When a (110) slab of CaP₃ (ca. 11 Å thick, outermost phosphorus exchanged for arsenic) is calculated with rMS-RPBEl, the theoretical Eg is 0.00 eV.
When the (110) face of PdCoLaSb₂ in P4/nmm (4.5-Å-thick slab) is calculated with PBEsol+DMFT, the largest persistent d-electron local moment in the paramagnet is 0.445 μ_B, the maximum short-time (τ = 0) d-shell moment is 1.520 μ_B and the mass enhancement factor is 1.327.